DFT results

formula  functional  d_TS(C-H), breaking bond [Å]  modulus of the imaginary harmonic frequency of the transition structure on a rigid slab [cm-1]  total net Bader charge of the adsorbed species in the TS geometry [e]  ZPVE correction to the forward barrier height [eV]
cyclo[C(CHC)CHCCHCHCH]* → cyclo[C(CHC)CCCHCHCH]* + H* on Ru(10-11)  rev-vdW-DF2  1.53  863  -1.24  -0.11